First-principles data

Q: What does HSE06 give for an O vacancy near the interface of monoclinic ZrO2 with its (001) face on amorphous SiO2 (site bonded to 3 Zr atoms, 5.9 Å on the monoclinic ZrO2 side of interface 2) (remark: one site in one model; this method missed its lab check)?
A: The trap energy above the monoclinic ZrO2 valence band, -1/-2 transition is 5.21 eV, the (-1/-2) charge transition level below the CBM of monoclinic ZrO2 is 0.00 eV, the thermodynamic charge-state transition energy (-1/-2) measured from the valence band top of amorphous SiO2 is 5.81 eV and the E_CBM(a-SiO2) − ε(-1/-2) is 1.66 eV.

Q: What does PBEsol on HSE06 geometries give for the vacancy–Sc complex (VO–ScMg) in rock-salt magnesium oxide (charge 0, spin 1/2, about C2v symmetry, nucleus: O with 6 Mg at 2.07 to 2.11 Å, 4.61 Å from the atom with the most spin, mean of 2 alike)?
A: The ¹⁷O A_iso is 3.73 MHz, the axial component of the ¹⁷O hyperfine tensor, (A∥ − A_iso)/2 is 0.19 MHz, the ¹⁷O CQ is -0.14 MHz and the Voronoi spin population of the atom is -0.002 electrons.

Task: estimate the harmonic transition-state theory on optB88-vdW//rev-vdW-DF2 result for cyclo[CH(SiI3)CHCHCHCH]* → cyclo[CH(SiI2)CHCHCHCH]* + I* on the Si/Ti-terminated C54-TiSi2(131) surface (axes a < b < c) (remark: the same calculation in rev-vdW-DF2 missed its lab check on barriers; close to its periodic image, so may depend on the cell's size; it probably has a faster way to split).
Answer: log₁₀ of the forward rate constant kf (s⁻¹) at 200 °C 12.1, log₁₀ of the forward rate constant kf (s⁻¹) at 300 °C 12.1, log₁₀ of the forward rate constant kf (s⁻¹) at 400 °C 12.1, log10 of the reverse rate coefficient in s⁻¹ per surface site at 300 °C, for unit coverages of the reacting species -6.4 and base-10 logarithm of the reactive sticking coefficient at 300 °C 0.0

Q: What does r2SCAN+rVV10//rev-vdW-DF2 give for additional Br atom adsorbed on the Si-terminated (112) surface of tetragonal MoSi2 carrying 6.5 preadsorbed Br per nm² (in-plane cell area 1.24 nm²) (remark: the same calculation in rev-vdW-DF2 missed its lab check on clean surfaces; the surface itself rearranges; the layer has a lower arrangement that the search missed)?
A: The surface binding energy of the adsorbate, Eb (negative if bound) is -2.80 eV and the change in adsorbate binding energy from the clean surface (positive = weakened, negative = strengthened) is 0.56 eV.

Q: What does binary-encounter-Bethe (BEB) theory on G0W0 levels//ωB97X-D3(BJ) give for gaseous GeF3I (name: trifluoroiodogermane) (remark: not checked against measurements)?
A: The total ionisation cross section σ_ion for 100 eV electrons is 10.3 Å², the total ionisation cross section σ_ion for 200 eV electrons is 8.58 Å², the total ionisation cross section σ_ion for 500 eV electrons is 5.30 Å² and the total ionisation cross section σ_ion for 1000 eV electrons is 3.29 Å².

Q: What does binary-encounter-Bethe (BEB) theory on G0W0 levels//ωB97X-D3(BJ) give for gaseous Al(OAc)2 (name: bis(acetato)aluminium) (remark: not checked against measurements)?
A: The total ionisation cross section σ_ion for 8 eV electrons is 0.122 Å², the total ionisation cross section σ_ion for 10 eV electrons is 0.486 Å², the total ionisation cross section σ_ion for 12 eV electrons is 0.829 Å², the total ionisation cross section σ_ion for 15 eV electrons is 2.12 Å², the total ionisation cross section σ_ion for 20 eV electrons is 5.57 Å² and the total ionisation cross section σ_ion for 30 eV electrons is 11.2 Å².

Q: What does PBEsol ΔSCF on r2SCAN+rVV10 geometries give for an O atom (in C6H5CoO; bonded to C) of the adsorbed product of the step CoCp(CO)2 → Co(C5H5)(CO)* + CO* on bare Cu(111) (coverage 1.14 per nm²) (remark: not checked against measurements; not fully relaxed in its magnetic state; the product may have lower forms)?
A: The ΔEB(O 1s) + Φ(adsorbate-free surface), relative to gaseous (C5H5)Co(CO)2, O bonded to C is -2.54 eV.

Task: estimate the ωB97M-V/SMD//B3LYP-D4 result for the first intermediate in the aqueous cleavage of the Si-N bond of Si(OSiH3)(NH2)2-NHSiH3 (a cluster model of silicon oxynitride) by water (helped by NH3) (3 further explicit waters, etchant at 1 mol/L, associative path; at this point: adduct).
Answer: WBI of the Si–N bond to the leaving group 0.74, partial charge on the central Si from IAO population analysis 1.74 e and IAO atomic charge on the departing N atom -1.18 e

Task: estimate the r2SCAN+rVV10 result for antipolar Pbca-Hf0.5Zr0.5O2 with 6.25% of the host cations replaced by barium and 6.25% by tungsten (fully relaxed, single Hf14Zr14Ba2W2O64 SQS).
Answer: cell volume normalised by the number of cation sites 34.10 Å^3

Task: estimate the harmonic transition-state theory on RPBE//rev-vdW-DF2 result for the reaction Ru(Me-amd)2(CO)2* → Ru(CH3NC(CH3)NCH2)(Me-amd)(CO)2* + H* on Ru(10-15) (Me-amd: N,N'-dimethylacetamidinate) (remark: DFT didn't follow the whole path).
Answer: base-10 logarithm of the reactive sticking coefficient at 300 °C -1.8

Task: estimate the r2SCAN result for ZnO:Br (P6_3mc, N_Br = 5.9×10²⁰ cm⁻³, substitutional on 1.39% of the O sublattice) (neutral dopants arranged periodically, fixed undoped r2SCAN cell, without spin-orbit interaction) (remark: the same calculation in HSE06 missed its lab check).
Answer: calculated ΔEg (undoped host, same electron density, jellium background) -0.012 eV, upward shift of the absorption onset energy (pristine host, same electron density, uniform neutralising background) 0.947 eV, electron optical effective mass (undoped host, same electron concentration, jellium background) 0.395 mₑ and unscreened plasma energy Ep of the undoped host with an equal conduction-electron density on a uniform positive background 1.43 eV

Q: What does LAK ΔSCF on r2SCAN geometries give for a Zn atom (neighbours O at 1.94, 1.97, 2.01 and 2.03 Å; nearest metal Zn at 2.81 Å) in amorphous Ga-Zn-O with Ga:Zn = 1:5 (pristine structure from quench run 5) (remark: not checked against measurements; a learned potential made the glass)?
A: The core-electron binding energy shift ΔCEBE of Zn 2p from the Zn mean in the defect-free film is 0.15 eV.

Q: What does r2SCAN-D4//ωB97X-D3(BJ) give for the gas-phase dissociative ionization e⁻ + Nb(tBu)Cl4 → Nb(tBu)Cl3⁺ + Cl + 2 e⁻ (remark: not checked against measurements)?
A: The Eth (thermochemical, 0 K) is 9.98 eV.

Q: What does r2SCAN give for a Zn atom (bonded to 4 O; 2.86 Å from the defect) at an O vacancy (charge +2; the missing O was bonded to 4 Zn; nearest metals Zn at 1.9 Å, Zn at 2.2 Å, Zn at 2.4 Å, Zn at 2.7 Å and Zn at 2.9 Å) in amorphous In-Ga-Zn oxide (In:Ga:Zn = 1:1:2) (remark: such values missed their lab check; a learned potential made the glass)?
A: The ⁶⁷Zn C_Q is 21.1 MHz and the EFG asymmetry parameter η is 0.87.

Q: What does rev-vdW-DF2//r2SCAN+rVV10 give for the etch step (*Ge)Ge(OH)3 + H2O(g) → *GeH + Ge(OH)4(g) (H2O breaking the last Ge-Ge back bond; once the site has reacted with 2 H2O) on hydrogen-terminated germanium (111) with one Ge-H bond per top-layer atom (simulation cell of 1.25 nm²) (remark: not checked against measurements; may include the relief of strain in an etched pit)?
A: The ΔE (separated reactants → separated products) is 0.13 eV, the reaction energy before product desorption (relative to isolated reactants) is -0.25 eV and the desorption energy E_des of the volatile product is 0.38 eV.

Task: estimate the PBEsol ΔSCF on r2SCAN+rVV10 geometries result for a surface Si atom (bonded to 3 N and H; 0.3 Å below the adsorbate-free surface's top heavy atom) beside intact adsorbed GeH4 on bare β-Si3N4(0001) (coverage 0.67 per nm²) (remark: its lab check passed, but had no case like this; the surface is metastable, as it has a lower form; at best metastable, as a reacted form is lower).
Answer: Si 2p3/2 BE (vs. E_vac of the adsorbate-free surface, one-point calibration to experiment) 106.79 eV and ΔEB(Si 2p3/2) relative to the substrate line 0.06 eV